## chalcopyrite copper iron sulfide
r2SCAN and HSE06 results
electronic dielectric constant: 10.2
ionic contribution to the dielectric constant: 2.92
real part of the refractive index: 3.19
birefringence: 0.009
sub-bandgap reflectance: 0.273
electronic polarizability volume: 12.9 Å³ per formula unit